Simulation summary

Q: What does r2SCAN+rVV10 give for 3/4-ML F-covered AlN(0001) (ML = one F per top Al) after uptake of 6.0 HF per nm² (1.00 nm² cell) (remark: a rebuilt layer, which a real surface needn't reach; from a provisional projection; the polar slab has an unscreened field)?
A: The pre-modification ⟨ICOHP(N–Al)⟩ over unbroken backbonds of outward-displaced surface N coordinated by 3 added H is -5.81 eV and the average ICOHP(N–Al) after modification over the back bonds that remain intact for a lifted surface N bound to 3 added H is -4.58 eV.